r²SCAN gives trigonal magnesium phosphide in #164 a gap slope with pressure of -19.9 meV/GPa, a theoretical gap slope with log volume of 1.29 eV, a theoretical least direct gap slope with log volume of -5.35 eV and a hydrostatic bulk modulus of 65.1 GPa. r²SCAN predicts that rhombohedral Al3Sn(BO3)4 in #155 has a gap slope with pressure of 1.8 meV/GPa, a theoretical gap slope with log volume of -0.34 eV, a theoretical least direct gap slope with log volume of -0.37 eV and a hydrostatic bulk modulus of 190 GPa. r2SCAN+rVV10 predicts that CaSe2 in Pa-3 has a gap slope with pressure of 8.2 meV/GPa, a theoretical gap slope with log volume of -0.36 eV, a theoretical least direct gap slope with log volume of -0.38 eV and a hydrostatic bulk modulus of 43.5 GPa. r²SCAN gives Er2CuB4O10 in P21/c (remark: 4f levels left out; 4f moments left out) a gap slope with pressure of -7.2 meV/GPa, a theoretical gap slope with log volume of 1.49 eV, a theoretical least direct gap slope with log volume of 1.30 eV, a log moment slope with log volume of 0.10 and a hydrostatic bulk modulus of 208 GPa.